r²SCAN predicts that Y2AuGa7 (space group P4mm) has a bandwidth of hyperbolic dispersion of 0.00 eV and a mean ε2 over 800–2500 nm (interband only, no Drude term) of 62.
r²SCAN gives Y2Pd4InGe3 (space group P-4m2) a bandwidth of hyperbolic dispersion of 0.00 eV and a mean ε2 over 800–2500 nm (interband only, no Drude term) of 28.
r²SCAN predicts that LaNiGe (space group I41md) has a bandwidth of hyperbolic dispersion of 0.00 eV and a mean ε2 over 800–2500 nm (interband only, no Drude term) of 37.
r²SCAN predicts that Ta6Mo (space group R-3m) has a bandwidth of hyperbolic dispersion of 0.00 eV and a mean ε2 over 800–2500 nm (interband only, no Drude term) of 27.
r²SCAN predicts that Sc6MoBi2 (space group P-62m) has a bandwidth of hyperbolic dispersion of 0.00 eV and a mean ε2 over 800–2500 nm (interband only, no Drude term) of 30.
r²SCAN gives La2Pd2Ag3 (space group C2/m) a bandwidth of hyperbolic dispersion of 0.00 eV and a mean ε2 over 800–2500 nm (interband only, no Drude term) of 30.
r²SCAN predicts that Sr3Au4In (space group Immm) has a bandwidth of hyperbolic dispersion of 0.00 eV and a mean ε2 over 800–2500 nm (interband only, no Drude term) of 17.
r²SCAN gives Y5MgAl4 (space group P4/mmm) a bandwidth of hyperbolic dispersion of 0.00 eV and a mean ε2 over 800–2500 nm (interband only, no Drude term) of 25.
r²SCAN gives Hf2V3Ni (space group R-3m) a bandwidth of hyperbolic dispersion of 0.00 eV and a mean ε2 over 800–2500 nm (interband only, no Drude term) of 58.
r²SCAN predicts that LaNiRhGaSn (space group P4/nmm) has a bandwidth of hyperbolic dispersion of 0.00 eV and a mean ε2 over 800–2500 nm (interband only, no Drude term) of 29.
r²SCAN gives Ca2Pt3Si (space group P63/mmc) a bandwidth of hyperbolic dispersion of 0.00 eV and a mean ε2 over 800–2500 nm (interband only, no Drude term) of 33.
r²SCAN predicts that Sc2CuZn (space group P4/mmm) has a bandwidth of hyperbolic dispersion of 0.00 eV and a mean ε2 over 800–2500 nm (interband only, no Drude term) of 19.
r²SCAN gives BaIr2Al5 (space group Immm) a bandwidth of hyperbolic dispersion of 0.00 eV and a mean ε2 over 800–2500 nm (interband only, no Drude term) of 23.
r²SCAN predicts that BaMg2PtSi (space group I4mm) has a bandwidth of hyperbolic dispersion of 0.00 eV and a mean ε2 over 800–2500 nm (interband only, no Drude term) of 17.
r²SCAN predicts that YbPd2SiP (space group I4mm) has a bandwidth of hyperbolic dispersion of 0.00 eV and a mean ε2 over 800–2500 nm (interband only, no Drude term) of 29.
r²SCAN gives Ti2Nb2Rh (space group I4/mmm) a bandwidth of hyperbolic dispersion of 0.00 eV and a mean ε2 over 800–2500 nm (interband only, no Drude term) of 63.